Simulation summary

Compound	Symmetry	Case	Method	Remark	Result
rock-salt TiN	-	Ga atom occupying a Ti lattice site, 1-in-16 replacement	GGA-PBEsol	-	substitution energy 4.37 eV
2H-CuAlO$_{2}$	P6$_{3}$/mmc, No. 194	-	HISS	-	computed widest gap near the Fermi level 4.425 eV; computed gap between filled and empty levels 4.425 eV
Sr2CaAg6	-	(10-10) film, about 7 Å thick ({11-20} on the underlying hexagonal axes), with Cu for the outermost Ag	r²SCAN	doubtful	density of states within about 0.2 eV of the Fermi level 0.321 states/eV per atom
In8PAs7	Pmm2	Si substituting for As (site 5 of 5), 1 in 14	r²SCAN+rVV10	-	substitution energy 1.76 eV